Computed values

When the (010) surface of CaLaAgTe3 (P21/m) (8.7 Å film) is calculated with DFT (PBEsol), the average nearest-neighbour interatomic distance is 2.888 Å, the slab thickness between the outermost nuclei is 7.417 Å and the shortest interatomic distance d_min is 2.718 Å.